Task: estimate the PBEsol+DMFT result for Cd substituting for Cu in LuCu2O4 [I41/a] (1 in 8).
Answer: maximum short-time (τ = 0) d-shell moment 0.877 μ_B